First-principles data

| compound | case | method | charge on the ruthenium centre in the product by Hirshfeld partitioning [e] |
|---|---|---|---|
| gas-phase oxidative addition Ru(PhEt) + SiH2Cl2 → RuH(SiHCl2)(PhEt) | PhEt: ethylbenzene | ωB97X-D3(BJ) | 0.16 |